Calculated properties

Measurements on GaP (zincblende, F-43m) at ambient pressure find an electron mass of 0.35 m_e. Calculations on wurtzite gallium(III) phosphide (at 4 GPa) with DFT-r2SCAN (remark: doubtful) yield a mean electron effective mass of 0.32 m_e.
In the lab, BaTiO3 (phase not stated) shows an electron mass of 10 m_e (smallest effective mass, slightly oxygen-deficient). Calculations on orthorhombic BTO with DFT-r2SCAN yield a mean electron effective mass of 0.79 m_e.
With DFT-PBEsol, we obtain for monoclinic In2MgSSeTe2 (space group Pc, no. 7) a mean electron effective mass of 0.14 m_e.
With vdW-DF-C09, we obtain for triclinic F5GeSb (space group P1, no. 1) (remark: doubtful) a mean electron effective mass of 1.31 m_e.
Calculations on orthorhombic thallium potassium sulfide TlKS (space group Pnma, no. 62) with DFT-r2SCAN yield a mean electron effective mass of 0.59 m_e.
Calculations on hemusite (Cu6MoS8Sn) (+5.4% shear, axes [110] and [001]) with DFT (LDA) (remark: doubtful: the differences between the cells may be largely numerical noise or rounding) yield a mean electron effective mass of 0.19 m_e.
With DFT-r2SCAN, we obtain for monoclinic Al6As6GaIn3Sb4 (space group C2, no. 5) (+2% uniaxial deformation along [100]) a mean electron effective mass of 0.09 m_e.
Calculations on monoclinic BaBiLaO6Sr (space group Cm, no. 8) with DFT-PBEsol yield a mean electron effective mass of 0.47 m_e.
Calculations on orthorhombic Ga2SeSi (space group Aem2, no. 39) with r2SCAN-L yield a mean electron effective mass of 0.08 m_e.
With rVV10, we obtain for triclinic C12H18Cd2Cl4N6S2 (space group P-1, no. 2) a mean electron effective mass of 2.42 m_e.
Calculations on Sn2MnTe2F2 (space group P-4m2) with DFT-PBEsol (remark: doubtful: the gap is so narrow that the bands may be inverted) yield a mean electron effective mass of 0.32 m_e.
With HISS, we obtain for cubic MgPo4Zn3 (space group P-43m, no. 215) a mean electron effective mass of 0.06 m_e.
Calculations on monoclinic magnesium tin bromide MgSn2Br6 (space group C2/m, no. 12) with rev-vdW-DF2 yield a mean electron effective mass of 0.49 m_e.
Calculations on KMgBiF6 (space group P312) (at 3 GPa) with DFT-PBEsol yield a mean electron effective mass of 1.37 m_e.
As measured, unstrained AlCuS2 (I-42d) has an electron mass of 0.12 m_e (single crystal, exciton reflectivity analysis). Calculations on rhombohedral aluminum copper sulfide AlCuS2 (space group R-3m, no. 166) (lattice fixed to that of ScCuS2) with mBEEF yield a mean electron effective mass of 0.42 m_e.
Calculations on C2H8FN4O4P (space group Cc) (-0.5% uniaxial strain along [001]) with r2SCAN+D3(BJ) (remark: doubtful) yield a mean electron effective mass of 3.40 m_e.
With AM05, we obtain for tetragonal Mg4MnSTe4 (space group I-4, no. 82) (remark: doubtful) a mean electron effective mass of 2.07 m_e.
Calculations on beta-NaFeO2-type magnesium silicon nitride (+1.6% strain along the [001] axis, no transverse cell relaxation) with DFT-HSE06 yield a mean electron effective mass of 0.36 m_e.
Calculations on tetragonal lithium zinc gallium oxide LiZn2GaO4 (space group I-42m, no. 121) with DFT-r2SCAN yield a mean electron effective mass of 0.30 m_e.
With MS0, we obtain for cubic magnesium tin oxide Mg6SnO8 (space group Fm-3m, no. 225) (ε_biax = +1.5% in the (001) plane, all other strains zero) a mean electron effective mass of 0.35 m_e.
With GLLB-SC, we obtain for triclinic C8H6BrN (space group P-1, no. 2) a mean electron effective mass of 4.59 m_e.
With DFT-PBEsol, we obtain for Sr2BaAsPO8 (space group R3m) a mean electron effective mass of 0.48 m_e.
With r2SCAN+D3(BJ), we obtain for C6H6 (space group Pbca) (+2.25% biaxial strain in the (010) plane, other dimensions held) a mean electron effective mass of 1.85 m_e.
Calculations on trigonal Ag2BaMgNb2O8 (space group P-3, no. 147) with DFT-PBEsol yield a mean electron effective mass of 0.59 m_e.
With DFT-r2SCAN, we obtain for Al7P6Sb (space group Cm) (remark: doubtful) a mean electron effective mass of 0.33 m_e.
With rVV10, we obtain for C6H5N3OTe (space group P21) (at 6 GPa) a mean electron effective mass of 1.83 m_e.
With DFT-PBEsol, we obtain for monoclinic Bi2ClS4Tl (space group C2/m, no. 12) (at 1.5 GPa) a mean electron effective mass of 0.27 m_e.
Calculations on monoclinic yttrium gallium aluminum nitride Y2GaAlN4 (space group C2/m, no. 12) (-1% uniaxial deformation along [010]) with DFT-r2SCAN (remark: doubtful) yield a mean electron effective mass of 0.38 m_e.
With DFT-HSE06, we obtain for CaLi4P2 (space group R-3m) a mean electron effective mass of 0.41 m_e.
Calculations on rhombohedral magnesium cadmium indium selenide MgCdIn4Se8 (space group R3m, no. 160) with DFT-HSE06 yield a mean electron effective mass of 0.08 m_e.
With rev-vdW-DF2, we obtain for trigonal calcium aluminum selenide Ca2Al2Se5 (space group P-3m1, no. 164) a mean electron effective mass of 0.18 m_e.
With vdW-DF-C09, we obtain for Na2SnBrI3 (space group I4mm) (at 3 GPa) a mean electron effective mass of 0.08 m_e.